First-principles data

We ran r2SCAN meta-GGA on LaCuIn (P-62m) and found that its real part of the relative permittivity at 633 nm is -1.2 and its optical dielectric constant (imaginary part, 633 nm) is 25. We ran r2SCAN meta-GGA on monoclinic La8RuIr2Pt intermetallic (P2/m) and found that its electronic density of states at the Fermi level N(EF) is 0.81 per eV per atom.